Simulation summary

rubidium interstitial in amorphous SiO2, in the +1 charge state, mean over the most stable site of each cell | r2SCAN (remark: a learned potential made the glass) | net atomic charge of Rb from Bader analysis 0.92 e | total magnetization 0 Bohr magnetons
an extra Rb atom in organosilicate glass (SiCOH) with two methyl groups to three Si, charge +1, mean over cells | r2SCAN (remark: the glass is a bond-switching model) | Bader charge of Rb at the start of migration 0.92 e | total magnetic moment in the initial state of migration 0 Bohr magnetons | nearest-neighbor distance of Rb in the initial state of migration 2.85 Å | E_strain(IS) of the amorphous host, migration 0.31 eV
Rb_i in a-SiCN:H ([H] = 39 at.%), charge: +1, configurational average over supercells | r2SCAN (remark: the glass is a bond-switching model) | Bader charge of Rb at the start of migration 0.89 e | total magnetic moment in the initial state of migration 0 Bohr magnetons | nearest-neighbor distance of Rb in the initial state of migration 2.71 Å | E_strain(IS) of the amorphous host, migration 0.19 eV